Crystal & System & Method & Remark & Average phonon-defect relaxation rate 1/τ at 1 THz, mass mismatch only [ns⁻¹] & Average phonon-defect relaxation rate 1/τ at 1.5 THz, mass mismatch only [ns⁻¹] & Average phonon-defect relaxation rate 1/τ at 2 THz, mass mismatch only [ns⁻¹] & Average phonon-defect relaxation rate 1/τ at 3 THz, mass mismatch only [ns⁻¹] & Average phonon-defect relaxation rate 1/τ at 4 THz, mass mismatch only [ns⁻¹] & Average phonon-defect relaxation rate 1/τ at 6 THz, mass mismatch only [ns⁻¹] \\
\hline
GaN & boron atom occupying a nitrogen lattice site ($\mathrm{B_{N}}$), q = -1, 1 unpaired spin, defect density 1e20 cm⁻³, without phonon-carrier scattering & r2SCAN + T-matrix and Boltzmann transport & this method missed its lab check on dopants that give free carriers; leaves out scattering by the defect's spin or reorientation; the change in the bonds probably reaches beyond the atoms calculated & 9.2e-05 & 0.00045 & 0.0014 & 0.0069 & 0.026 & 0.044 \\